## Pb4S2SeTe in Pm, #6, neutral V_Se defect, 32 atoms/cell
r2SCAN+rVV10 results
average outward displacement of the defect's nearest neighbors: -0.057 angstrom
maximum atomic displacement in the host lattice: 0.279 angstrom